At the DFT-r2SCAN level, fluorite titania shows a formation energy of -3.10 eV per atom. In the lab, TiO2 (phase not stated) shows a formation enthalpy of -944.7 kJ/mol, or -3.264 eV/atom (298 K).